Calculated properties

Formula  Space group  Theory  Result
Ca₃Al₄Cd₂  P-62m  MACE-MPA-0 (machine-learned potential)  C44 30.74 GPa; ν (Hill average) 0.283; v_L (polycrystal) 4.290 km s⁻¹; transverse elastic wave velocity in the polycrystal 2.358 km s⁻¹; elastic Debye temperature θ_D 272.4 K
Mg₅Si  P-62m  PET-MAD-S 1.6 (machine-learned potential)  C44 11.28 GPa; ν (Hill average) 0.349; v_L (polycrystal) 5.434 km s⁻¹; transverse elastic wave velocity in the polycrystal 2.617 km s⁻¹; elastic Debye temperature θ_D 319.7 K
CaAuAs  P-6m2  PET-MAD-S 1.6 (machine-learned potential)  C44 18.11 GPa; ν (Hill average) 0.307; v_L (polycrystal) 3.501 km s⁻¹; transverse elastic wave velocity in the polycrystal 1.848 km s⁻¹; elastic Debye temperature θ_D 217.0 K
CaMgScIn  F-43m  GGA-PBEsol  C44 49.55 GPa; ν (Hill average) 0.236; v_L (polycrystal) 4.833 km s⁻¹; transverse elastic wave velocity in the polycrystal 2.842 km s⁻¹; elastic Debye temperature θ_D 322.8 K
Y3RuNi2  P4/mmm  SevenNet-0 (machine-learned potential)  C44 18.21 GPa; ν (Hill average) 0.392; v_L (polycrystal) 4.390 km s⁻¹; transverse elastic wave velocity in the polycrystal 1.849 km s⁻¹; elastic Debye temperature θ_D 230.6 K
LuAu₄  I4/mmm  PET-OMAD-S (machine-learned potential)  C44 37.11 GPa; ν (Hill average) 0.399; v_L (polycrystal) 3.133 km s⁻¹; transverse elastic wave velocity in the polycrystal 1.287 km s⁻¹; elastic Debye temperature θ_D 161.4 K
ScMoC₂  P6₃/mmc  PET-MAD-S 1.6 (machine-learned potential)  C44 162.6 GPa; ν (Hill average) 0.251; v_L (polycrystal) 8.443 km s⁻¹; transverse elastic wave velocity in the polycrystal 4.871 km s⁻¹; elastic Debye temperature θ_D 722.5 K
Mg2AuN  R3m  PET-OMAD-S (machine-learned potential)  C44 35.63 GPa; ν (Hill average) 0.292; v_L (polycrystal) 4.497 km s⁻¹; transverse elastic wave velocity in the polycrystal 2.438 km s⁻¹; elastic Debye temperature θ_D 334.1 K
Hf₄AsSnN₂  P-6m2  PET-OMat-S (machine-learned potential)  C44 108.1 GPa; ν (Hill average) 0.280; v_L (polycrystal) 4.753 km s⁻¹; transverse elastic wave velocity in the polycrystal 2.626 km s⁻¹; elastic Debye temperature θ_D 344.6 K
CaSn₂  P-3m1  GGA-PBEsol  C44 26.01 GPa; ν (Hill average) 0.314; v_L (polycrystal) 3.448 km s⁻¹; transverse elastic wave velocity in the polycrystal 1.794 km s⁻¹; elastic Debye temperature θ_D 193.8 K
Mg3CdO4  P3m1  PET-OMAD-S (machine-learned potential)  C44 33.29 GPa; ν (Hill average) 0.350; v_L (polycrystal) 6.357 km s⁻¹; transverse elastic wave velocity in the polycrystal 3.051 km s⁻¹; elastic Debye temperature θ_D 434.9 K
Ti₂VPd  P4₂/mmc  PET-MAD-S 1.6 (machine-learned potential)  C44 61.54 GPa; ν (Hill average) 0.300; v_L (polycrystal) 5.824 km s⁻¹; transverse elastic wave velocity in the polycrystal 3.111 km s⁻¹; elastic Debye temperature θ_D 417.9 K
Nb₈V  I4/mmm  SevenNet-0 (machine-learned potential)  C44 9.16 GPa; ν (Hill average) 0.465; v_L (polycrystal) 4.836 km s⁻¹; transverse elastic wave velocity in the polycrystal 1.237 km s⁻¹; elastic Debye temperature θ_D 160.9 K
Ba₂Ca₂P₂O  I4/mmm  PET-OMAD-S (machine-learned potential)  C44 20.92 GPa; ν (Hill average) 0.241; v_L (polycrystal) 4.704 km s⁻¹; transverse elastic wave velocity in the polycrystal 2.747 km s⁻¹; elastic Debye temperature θ_D 310.5 K
CsRb₂Na₃Bi₂  R-3m  GGA-PBEsol  C44 6.63 GPa; ν (Hill average) 0.274; v_L (polycrystal) 2.174 km s⁻¹; transverse elastic wave velocity in the polycrystal 1.212 km s⁻¹; elastic Debye temperature θ_D 114.0 K
Sc2PdAu3  P4mm  MACE-MPA-0 (machine-learned potential)  C44 59.33 GPa; ν (Hill average) 0.303
Lu₂FeZnO₆  R-3  MACE-MPA-0 (machine-learned potential)  C44 33.44 GPa; ν (Hill average) 0.333; v_L (polycrystal) 4.598 km s⁻¹; transverse elastic wave velocity in the polycrystal 2.301 km s⁻¹; elastic Debye temperature θ_D 337.8 K
Li₂TlPO₄  I-42m  SevenNet-l3i5+D3(BJ) (machine-learned potential)  C44 0.99 GPa; ν (Hill average) 0.423
SrPd2Ga3  P6/mmm  PET-OMat-S (machine-learned potential)  C44 37.81 GPa; ν (Hill average) 0.299; v_L (polycrystal) 4.233 km s⁻¹; transverse elastic wave velocity in the polycrystal 2.268 km s⁻¹; elastic Debye temperature θ_D 281.0 K
TaNi₂In  Fm-3m  GGA-PBEsol  C44 98.16 GPa; free-carrier plasma energy averaged over all directions 3.970 eV; product of resistivity and electron mean free path, averaged over directions 12.91 10⁻¹⁶ Ω m²; ν (Hill average) 0.360; v_L (polycrystal) 4.781 km s⁻¹; transverse elastic wave velocity in the polycrystal 2.233 km s⁻¹
Y3ScCu4  P4/mmm  PET-OMat-S (machine-learned potential)  C44 36.34 GPa; ν (Hill average) 0.301; v_L (polycrystal) 4.468 km s⁻¹; transverse elastic wave velocity in the polycrystal 2.382 km s⁻¹; elastic Debye temperature θ_D 292.1 K
LaTlO3  P63/mmc  SevenNet-0 (machine-learned potential)  C44 42.09 GPa; ν (Hill average) 0.343; v_L (polycrystal) 4.441 km s⁻¹; transverse elastic wave velocity in the polycrystal 2.172 km s⁻¹; elastic Debye temperature θ_D 282.8 K
Ta₂VSi₂C₅  P3m1  PET-MAD-S 1.6 (machine-learned potential)  C44 79.42 GPa; ν (Hill average) 0.289; v_L (polycrystal) 7.002 km s⁻¹; transverse elastic wave velocity in the polycrystal 3.811 km s⁻¹; elastic Debye temperature θ_D 552.4 K
In₂PBi  I-42d  GGA-PBEsol  C44 30.09 GPa; ν (Hill average) 0.302; v_L (polycrystal) 3.508 km s⁻¹; transverse elastic wave velocity in the polycrystal 1.867 km s⁻¹; elastic Debye temperature θ_D 197.8 K
LaInSe2  R3m  PET-OMat-S (machine-learned potential)  C44 10.51 GPa; ν (Hill average) 0.315; v_L (polycrystal) 3.033 km s⁻¹; transverse elastic wave velocity in the polycrystal 1.575 km s⁻¹; elastic Debye temperature θ_D 164.4 K
MgZr₄Ag  P4/mmm  EAM (force field)  C44 50.47 GPa; ν (Hill average) 0.356; v_L (polycrystal) 4.649 km s⁻¹; transverse elastic wave velocity in the polycrystal 2.199 km s⁻¹; elastic Debye temperature θ_D 263.1 K
Ga₄SnSb₂Se  I-42m  GGA-PBEsol  C44 34.75 GPa; ν (Hill average) 0.263; v_L (polycrystal) 3.989 km s⁻¹; transverse elastic wave velocity in the polycrystal 2.263 km s⁻¹; elastic Debye temperature θ_D 247.9 K
KAg₃TiSe₄  P-43m  PBEsol+SOC  C44 0.35 GPa; ν (Hill average) 0.461
KNa2Au3BiSb  R3m  SOGGA  C44 20.47 GPa; ν (Hill average) 0.271; v_L (polycrystal) 2.557 km s⁻¹; transverse elastic wave velocity in the polycrystal 1.434 km s⁻¹; elastic Debye temperature θ_D 161.5 K
Cd3ZnS3Te  R3m  PET-OMAD-S (machine-learned potential)  C44 16.64 GPa; ν (Hill average) 0.353; v_L (polycrystal) 3.988 km s⁻¹; transverse elastic wave velocity in the polycrystal 1.901 km s⁻¹; elastic Debye temperature θ_D 216.7 K
Zr₂N  R-3m  r²SCAN  C44 1.26 GPa
BaMg5P4  P-3m1  SevenNet-0+D3(BJ) (machine-learned potential)  C44 33.98 GPa; ν (Hill average) 0.302; v_L (polycrystal) 5.831 km s⁻¹; transverse elastic wave velocity in the polycrystal 3.105 km s⁻¹; elastic Debye temperature θ_D 371.2 K